Simulation summary

| compound | symmetry | system | method | result | lab value |
|---|---|---|---|---|---|
| Cu2HgPbS4 | I-42m | at 3 GPa | PBEsol | min. optical phonon freq. at Γ (imag. as negative) 43.10 cm⁻¹ | - |
| SrCdZn2Si2 | P-3m1 | - | PBEsol | min. optical phonon freq. at Γ (imag. as negative) 58.32 cm⁻¹; e-ph resistivity at 300 K (I ∥ ab) 40.61 μΩ·cm; phonon resistivity ρph parallel to c at T = 300 K 66.36 μΩ·cm; electron-phonon coupling strength λ 0.406; average distance an electron travels between collisions at 300 K 6.964 nm | - |
| CdZn3O4 | P-4m2 | - | PBEsol | min. optical phonon freq. at Γ (imag. as negative) 63.27 cm⁻¹ | - |
| SrOs2O6 | P-31m | +1.5% biaxial strain in (0001), no Poisson relaxation | SevenNet-l3i5 (machine-learned potential) | min. optical phonon freq. at Γ (imag. as negative) 93.30 cm⁻¹ | - |
| Ni4AlGe3 | Im-3m | - | PET-OMat-S (machine-learned potential) | min. optical phonon freq. at Γ (imag. as negative) 11.53 cm⁻¹ | - |
| Lu2ZrO5 | C2/c | - | HSE06 | min. optical phonon freq. at Γ (imag. as negative) 86.13 cm⁻¹ | - |
| MgPt3O8 | R-3m | - | rVV10 | min. optical phonon freq. at Γ (imag. as negative) 123.3 cm⁻¹ | - |
| 3R-tantalum diselenide | R3m | at a pressure of 4 GPa | r²SCAN+D3(BJ) | min. optical phonon freq. at Γ (imag. as negative) 148.3 cm⁻¹ | - |
| PtNi3 | R-3m | +3% shear deformation between [1-100] and [0001] | r2SCAN | min. optical phonon freq. at Γ (imag. as negative) 77.21 cm⁻¹ | - |
| MgCd4O5 | I-4 | -1.5% axial strain in the [001] direction | MACE-MPA-0 (machine-learned potential) | min. optical phonon freq. at Γ (imag. as negative) 80.33 cm⁻¹ | - |
| ZnSiN2 (zinc silicon nitride) | R-3m | - | PBEsol | min. optical phonon freq. at Γ (imag. as negative) 96.58 cm⁻¹; direction-averaged optical dielectric constant 6.781; mean phonon thermal conductivity κph at a temperature of 300 K 12.90 W/(m·K); κL (⊥ c, 300 K) 16.62 W/(m·K); mean κ_lat of the monoisotopic crystal at T = 300 K 13.20 W/(m·K); direction-averaged n(0) 2.604 | ZnSiN2 (Pna21): refractive index = 2.18 (film, at 676.4 nm, in the basal plane, TM guided mode, assumed to be n_y) |
| HfZrNiS4 | Cm | - | PBEsol | min. optical phonon freq. at Γ (imag. as negative) 99.62 cm⁻¹ | - |